[vdW-DF3-opt2] ordered Ba2Zr0.75Ti0.25Se0.5S3.5 (space group Cmmm, orthorhombic), without spin polarization: mean atomic volume = 27.1 Å³/atom
[r²SCAN] Ni7Al (space group Fm-3m, cubic): mean atomic volume = 10.8 Å³/atom
[r2SCAN+rVV10] Sc3GaO6 (space group P2_1/m, monoclinic): mean atomic volume = 11.5 Å³/atom
[r²SCAN] ordered Ba0.5Sr1.5InO3Cl (space group P2_1, monoclinic): mean atomic volume = 17.9 Å³/atom